First-principles data

crystal	space group	case	functional	shortest interatomic distance to S in the bulk crystal [angstrom]	Löwdin atomic charge on S (bulk) [e]
Ru	P63/mmc, No. 194	S substituting for Ru at the basal ⟨a⟩ edge dislocation, Burgers vector b = 1/3⟨11-20⟩, dislocation line ∥ ⟨1-100⟩, glide plane (0001), defect spacing along the line 9.3 Å	DFT-PBEsol	2.36	-0.01